First-principles data

Crystal  Symmetry  Case  Method  Result  observed
Mg₃V₂O₈  Cmce  biaxial ε∥ = +0.5%, (001) plane  DFT-HSE06  calculated smallest direct gap 5.093 eV; energy relative to the unstrained cell 0.380 meV/atom; mean in-plane stress, positive in tension 1.100 GPa  unstrained Mg3V2O8 (Cmce): optical gap = 3.85 eV (fundamental absorption boundary, optical absorption)
NaLiZnSnSe₄  Pc  in the NaLiZnGeSe₄ lattice  DFT-HSE06  calculated smallest direct gap 2.575 eV  -
Ba₃SrNb₂O₉  P3̄m1  biaxial ε∥ = +2.4%, (0001) plane  M08-SO  calculated smallest direct gap 7.262 eV  -
SiGe7  Pmm2  -  DFT-HSE06  calculated smallest direct gap 1.096 eV  -
Ba₃Sc₄O₉  R3̄  -  DFT-HSE06  calculated smallest direct gap 5.327 eV  -
Cd4SeSPo2  I-4  -  DFT-HSE06  calculated smallest direct gap 0.675 eV  -
GeS₂  Fdd2  under uniaxial strain of +1.6% in the [010] direction, other dimensions fixed  PBEsol+D3  calculated smallest direct gap 2.417 eV  -
GaBP2  R3m  +3% biaxial strain in the (0001) plane, other dimensions held  r2SCAN+D3(BJ)  calculated smallest direct gap 1.266 eV  -